First-principles data

HSE06+D3(BJ) run on HfTi4Te10 (P-3m1), neutral Te vacancy (site 5 of 5), 45-atom cell finished: DOS within ~0.4 eV of EF = 0.389 states/eV per atom